Calculated properties

Crystal  Case  Method  Remark  Nuclear quadrupole coupling constant C_Q of ¹⁷O [MHz]  EFG asymmetry parameter η
amorphous InGaZnO4 of low density (4.75 g/cm³)  O atom (bonded to 1 In, 1 Ga and 1 Zn; 2.46 Å from the defect) at interstitial H (charge +1; as a hydroxyl; nearest metals Zn at 2.4 Å, Zn at 2.4 Å, Ga at 2.7 Å, In at 2.9 Å and Zn at 3.4 Å)  DFT (r2SCAN)  such values missed their lab check; a learned potential made the glass  5.19  0.31